Calculated properties

compound, space group, method, contrast for dense lines and spaces on the mask [%], two-pitch best-focus delta of the mask [nm]
monoclinic Co4Al13, "C2/m, monoclinic", "Meep, on r2SCAN", 91.3, 13.6
TaNb2O3, "P4/mmm, tetragonal", "Meep, on r2SCAN", 97.3, 6.5
Ta5GaSn2, "I4/mcm, tetragonal", "Meep, on r2SCAN", 98.0, 5.6
TaOsSb3, "P-4c2, tetragonal", "Meep, on r2SCAN with the gap of HSE06", 91.5, 9.3
BaIrAl4Si2, P4/mmm, "Meep, on r2SCAN", 92.5, 11.1
ReIrB, P63mc, "Meep, on r2SCAN", 94.1, 7.8
MgRhBi, P21/c, "Meep, on r2SCAN+rVV10", 93.0, 10.8
W4Al3B4, Immm, "Meep, on r2SCAN+rVV10", 92.7, 6.6
LaIr3B2, "P6/mmm, hexagonal", "Meep, on r2SCAN", 97.2, 5.5
Hf2Ir4InSn, "P4/mmm, tetragonal", "Meep, on r2SCAN", 93.6, 7.3
TaCo4Ga3, I4/mmm, "Meep, on r2SCAN", 95.5, 5.4
Sc2TaCo3, "Cmmm, orthorhombic", "Meep, on r2SCAN", 92.0, 11.6